Ba1 Bi4 O12 Sr1 (C2/m, monoclinic), +1.6% biaxial strain parallel to (001), zero out-of-plane strain by hybrid DFT (HSE06) → theoretical band gap 2.57 eV
S4 Sb1 Sr1 (P-1, triclinic), +1.5% (001) biaxial strain by DFT (PBEsol) → theoretical smallest direct gap 0.815 eV
tetragonal perovskite SRO (I4/mcm, tetragonal) by DFT (PBEsol) → enthalpy of formation -1.89 eV per atom
F6 Na8 S1 (R-3, rhombohedral) by DFT (r2SCAN) → mass per unit volume 2.381 g/cc, mean nearest-neighbour distance 2.228 Å, cell parameter a 9.559 Å, length of lattice vector c 8.724 Å, average first-shell bond length around the Na site 2.334 Å
CrB2 (chromium diboride) (Cmmm, orthorhombic), FM configuration by DFT (PBEsol) → cell parameter a 2.953 Å, b lattice parameter 5.114 Å, length of lattice vector c 2.945 Å, mass per unit volume 5.498 g/cc, mean nearest-neighbour distance 1.886 Å [measured: CrB2 (P6/mmm): density = 5.22 g/cm³ (pycnometry)]
As1 W1 (I41md, tetragonal), same cell size and shape as TaAs by hybrid DFT (HSE06) → theoretical band gap 0.00 eV
RbSbSeTe (R3m) by DFT (PBEsol) → enthalpy of formation -0.59 eV per atom
As1 Au1 Se4 (C2/c, monoclinic) by DFT (r2SCAN) → mean atomic volume 28.1 Å^3/atom
Au2 Ga1 Pb2 (Cmc21, orthorhombic), uniaxial strain ∥ [100]: -0.75% by DFT (PBEsol) → DOS within ~0.2 eV of EF 0.308 states/eV per atom, energy difference ΔE with respect to the unstrained lattice 0.266 meV per atom, applied uniaxial stress (σ > 0 for tension) -0.368 GPa
Hf2 S3 Se3 Ta1 (Cm, monoclinic) by rev-vdW-DF2 → enthalpy of formation -1.33 eV per atom
Co4 Fe3 Si1 (P4/mmm, tetragonal) by TM (remark: doubtful: it includes the strain energy of another functional's geometry) → enthalpy of formation -0.29 eV per atom
MnPd4Ag (P-1) by HSE12s → theoretical band gap 0.00 eV
Ag1 Se2 Y1 (C2/m, monoclinic), +3% biaxial strain parallel to (100), zero out-of-plane strain by DFT (PBEsol) → hole effective mass (harmonic mean over directions) 0.353 m₀, energy difference ΔE with respect to the unstrained lattice 13.70 meV per atom, avg. in-plane stress (+ = tension) 2.994 GPa
Co2 Cu1 (P2/m, monoclinic) by DFT (PBEsol) → cell parameter a 4.326 Å, b lattice parameter 2.451 Å, length of lattice vector c 6.061 Å, mass per unit volume 9.380 g/cc, mean nearest-neighbour distance 2.439 Å, β angle of the conventional unit cell 91.49 degrees
Al1 In2 N2 P1 (P3m1, trigonal) by sX-LDA → theoretical band gap 0.00 eV
Al1 B5 N3 P3 (Cm, monoclinic) by DFT (r2SCAN) → enthalpy of formation -0.36 eV per atom
Cd1 In1 Pt10 (Cmmm, orthorhombic), +0.8% (001) biaxial strain by PET-MAD-S 1.6 (machine-learned potential) → energy difference ΔE with respect to the unstrained lattice 1.040 meV per atom, avg. in-plane stress (+ = tension) 1.299 GPa
Ba2 O5 Y2 (C2/m, monoclinic), same cell size and shape as Ba2Sc2O5 by DFT (PBEsol) → theoretical smallest direct gap 3.555 eV
ZnTe (zinc telluride) (P6422, hexagonal), -3.6% (11-20) biaxial strain by M05 → theoretical smallest direct gap 1.852 eV [measured: unstrained ZnTe (F-43m): band gap = 2.3 eV (300 K)]
Al7 Ti1 (Fm-3m, cubic), +1% (001) biaxial strain by DFT (r2SCAN) → theoretical band gap 0.00 eV
As5 P1, two-dimensional crystal, ε_biax = +1.5% in plane by DFT (LDA) → electron effective mass m* 0.07 m₀
Al4 Co3 (I4/mmm, tetragonal) by DFT (r2SCAN) → aggregate shear-wave velocity VS 4.211 km/s, Debye temperature (elastic) 597.8 K
Cr2 Ge2 Sc1 (I4/mmm, tetragonal) by PBEsol+U → theoretical band gap 0.00 eV
As2 Ge1 Te4 (R-3m, rhombohedral), +1% biaxial strain parallel to (0001), zero out-of-plane strain by hybrid DFT (HSE06) → theoretical band gap 0.48 eV
Ag2 Bi1 F8 Sr1 (P-1, triclinic) by DFT (PBEsol) → mean atomic volume 15.1 Å^3/atom
Co2P (dicobalt phosphide) (I4/mmm, tetragonal) by hybrid DFT (HSE06) → theoretical band gap 0.00 eV
Co2 Fe1 Pt1 (P4/mmm, tetragonal) by RPA@PBEsol (remark: doubtful: it includes the strain energy of another functional's geometry) → enthalpy of formation -0.14 eV per atom
Li2 Se1 Te3 V2 (P3m1, trigonal), external pressure of 4 GPa by DFT (PBEsol) → theoretical smallest direct gap 0.356 eV
Y3Sc2AlN6 (Pmm2) by hybrid DFT (HSE06) → mass per unit volume 5.171 g/cc, mean nearest-neighbour distance 2.259 Å, cell parameter a 3.253 Å, b lattice parameter 4.705 Å, length of lattice vector c 9.814 Å, mean Al-site bond distance (CN = 6) 2.241 Å
Mg4Pd3Au (R-3m) by LAK → DOS within ~0.2 eV of EF 0.319 states/eV per atom
Fe3 Mn1 Pt12 (Im-3m, cubic) by DFT (PBEsol) (remark: not the ground state; without LO-TO splitting) → highest optical phonon frequency at Γ 209 cm-1
Co2 Ir1 Ta1 (Amm2, orthorhombic) by DFT (PBEsol) → enthalpy of formation -0.36 eV per atom